Computed values

According to r2SCAN+D4, Bi2AsS2 (space group P-1, triclinic) has a total magnetic moment per atom of 0.00 μ_B/atom.
According to r²SCAN, Ga7Cu5Sc (space group Imm2, orthorhombic) has a modulus of rigidity of 57 GPa and a modulus of elasticity in tension of 145 GPa.
At the r2SCAN+rVV10 level, SnInBr3 (space group R3c, rhombohedral) shows a volume of 33.8 Å3/atom.
According to r²SCAN, the Nb4PdCo2S12 (40-3) surface (space group C2/m, monoclinic) (no spin) has a surface energy σ of 0.12 J m-2.
According to r2SCAN+rVV10, the Sn4Mg7La3 (100) surface (space group C2/m, monoclinic) has a surface energy σ of 1.00 J m-2.
At the r2SCAN+rVV10 level, Ag5Mg5Sr2 (space group Pmmm, orthorhombic) shows a bulk modulus K of 49 GPa.
At the r²SCAN level, AgCuHgSiS4 (space group I-4) shows a total magnetic moment per atom of 0.00 μ_B/atom.
At the r2SCAN+rVV10 level, AuLaI (space group P-3m1, trigonal) shows a volume of 34.4 Å3/atom.
According to r²SCAN, ZrTa5C6 (space group C2/m) has a particle elongation (Gibbs–Wulff construction) of 1, a particle flatness (Wulff model) of 1, a weighted surface energy γ̄ (Wulff shape) of 1.733 J m-2, a ΔE_f (5 nm particle) of -0.573 eV/atom and a sphericity of the Wulff shape of 0.81.
According to r2SCAN+rVV10, Tl16Hg7NbTe16 (space group P1) has a volume of 33.3 Å3/atom.
According to r²SCAN, ZrMgLi (space group P4/nmm, tetragonal) has a total magnetic moment per atom of 0.00 μ_B/atom.
According to r²SCAN, the NiMoP8 (10-10) surface (space group P-31c, trigonal) (no spin) has a surface energy σ of 1.14 J m-2.
At the r²SCAN level, the Ga3Co2Fe3 (0001) surface (space group R3m, rhombohedral) shows a surface energy σ of 1.44 J m-2.
According to HSE06+D3, In2Cu2Se3S (space group C2, monoclinic) has a ΔH_f of -0.56 eV/atom.
According to r²SCAN, Zr6N5 (space group C2/m, monoclinic) has a particle elongation (Gibbs–Wulff construction) of 1.02, a particle flatness (Wulff model) of 1, a fraction of the Wulff shape covered by the predominant {hkl} family of 67 %, a weighted surface energy γ̄ (Wulff shape) of 1.581 J m-2, a ΔE_f (5 nm particle) of -1.604 eV/atom and a sphericity of the Wulff shape of 0.81.
According to RPBE, the (100) surface of CaMnC (space group P42/nnm) has a non-dissociative N2 adsorption energy with the RPBE functional of -1.75 eV.